compound	case	method	remark	result
α-cristobalite SiO2(101) with 4.9 single silanols per nm²	reaction O-Mg(C5H5)* + H2O → O-Mg(OH)* + CpH (co-reactant's ligand exchange; following O-H* + MgCp2 → O-Mg(C5H5)* + CpH; the grafted Mg is bonded to one O and one OH of the surface), 1.63 nm² cell	r²SCAN+rVV10	-	TS distance between the H and C atoms that become bonded 1.34 Å; TS distance between the Mg and O atoms that become bonded 1.97 Å; d(O–H) at the TS (bond cleaved) 1.33 Å; TS bond length r(Mg–C), shortest of 5 bonds broken in the reaction 2.43 Å; length of the longest of 5 scissile Mg–C bonds in the TS geometry 3.00 Å; lower bound on the magnitude of the imaginary frequency at the transition state 838 cm-1
β-Si$_{3}$N$_{4}$(0001) with mixed OH/NH termination (6.0 and 6.0 groups per nm², respectively)	reaction O-H* + HfCpCl3 → O-HfCl3* + CpH (HfCpCl3 = trichloro(cyclopentadienyl)hafnium), 1.50 nm² periodic slab model	r²SCAN+rVV10	the slab has a lower form	H–C separation at the saddle point for the bond that forms 1.31 Å; Hf–O separation at the saddle point for the bond that forms 2.12 Å; d$_{TS}$(O–H) of the bond cleaved in the reaction 1.40 Å; lower bound on ν$_{imag}$ of the transition state 939 cm-1
amorphous Al2O3 with 7.2 OH per nm²	reaction O-H* + PH2(tBu) → O-PH2* + isobutane (PH2(tBu) = (tert-butyl)phosphine), 1.11 nm² cell	r²SCAN+rVV10	one patch of a glass that a learned potential made; other bonds change too; the slab has a lower form	H–C separation at the saddle point for the bond that forms 1.73 Å; P–O separation at the saddle point for the bond that forms 1.81 Å; d$_{TS}$(O–H) of the bond cleaved in the reaction 1.04 Å; d$_{TS}$(P–C) of the bond cleaved in the reaction 2.47 Å; lower bound on ν$_{imag}$ of the transition state 527 cm-1